First-principles data

Mn2Pd6B in P4/mmm was studied in r2SCAN, where its modulus of elasticity in shear equals 57 GPa and its modulus of elasticity equals 153 GPa.

Within r2SCAN, Ti15CrGa8 in P-6m2 is found to have a modulus of elasticity in shear of 74 GPa and a modulus of elasticity of 183 GPa.

rock-salt ThN in Fm-3m was studied in LDA, where its modulus of elasticity in shear equals 93 GPa and its modulus of elasticity equals 241 GPa.

Within r2SCAN, La2HfO5 in Pnma is found to have a modulus of elasticity in shear of 55 GPa and a modulus of elasticity of 143 GPa.

Within r2SCAN, W4MnB4 in Immm is found to have a modulus of elasticity in shear of 204 GPa and a modulus of elasticity of 497 GPa.

Mo3Mn2Ru4Zn2Al in I4/mmm was studied in r2SCAN, where its modulus of elasticity in shear equals 90 GPa and its modulus of elasticity equals 233 GPa.

Within r2SCAN, Ti3Co8ZnSi4 in Pm-3m is found to have a modulus of elasticity in shear of 114 GPa and a modulus of elasticity of 291 GPa.

Cs3InBi2 in Ibam was studied in r²SCAN+rVV10, where its modulus of elasticity in shear equals 6 GPa and its modulus of elasticity equals 15 GPa.

Within r2SCAN, Hf7VPd8InSn7 in F-43m is found to have a modulus of elasticity in shear of 59 GPa and a modulus of elasticity of 153 GPa.

HgGaTeI3 in P1 was studied in r²SCAN+rVV10, where its modulus of elasticity in shear equals 6 GPa and its modulus of elasticity equals 14 GPa.

Ca2SiO4 in I-42d was studied in r2SCAN, where its modulus of elasticity in shear equals 38 GPa and its modulus of elasticity equals 100 GPa. In experiments on Ca2SiO4 (phase not stated), the Young's modulus is 140 GPa.

YPO4 in P21/c was studied in r2SCAN, where its modulus of elasticity in shear equals 66 GPa and its modulus of elasticity equals 171 GPa.

Within r2SCAN, YFeCo4 in F-43m is found to have a modulus of elasticity in shear of 8 GPa and a modulus of elasticity of 23 GPa.

GaBAs2 in I-42d was studied in r2SCAN, where its modulus of elasticity in shear equals 78 GPa and its modulus of elasticity equals 185 GPa.

Mg5Ta3N8 in R-3m was studied in r2SCAN, where its modulus of elasticity in shear equals 156.8 GPa and its modulus of elasticity equals 377 GPa.

Within r2SCAN, W3GeSi5 in P-4m2 is found to have a modulus of elasticity in shear of 199.1 GPa and a modulus of elasticity of 462 GPa.

Within r²SCAN+U, Na12Co4O(CO3)8Cl3 in P-1 is found to have a modulus of elasticity in shear of 24 GPa and a modulus of elasticity of 62 GPa.

Mo2B2O9 in C2 was studied in r2SCAN, where its modulus of elasticity in shear equals 23 GPa and its modulus of elasticity equals 55 GPa.

Sr2NiO4 in Fd-3m was studied in r2SCAN, where its modulus of elasticity in shear equals 41 GPa and its modulus of elasticity equals 108 GPa.

Zr2TiN in Immm was studied in r2SCAN, where its modulus of elasticity in shear equals 78 GPa and its modulus of elasticity equals 199 GPa.

Within r2SCAN, MgCrN2 in R-3m is found to have a modulus of elasticity in shear of 149 GPa and a modulus of elasticity of 362 GPa.

ScMn4C3 in P4/mmm was studied in r2SCAN, where its modulus of elasticity in shear equals 87 GPa and its modulus of elasticity equals 221 GPa.

Within r2SCAN, BaTcO3 in Pm-3m is found to have a modulus of elasticity in shear of 104 GPa and a modulus of elasticity of 263 GPa.

V12Fe5B2 in P4/mbm was studied in r2SCAN, where its modulus of elasticity in shear equals 96 GPa and its modulus of elasticity equals 243 GPa.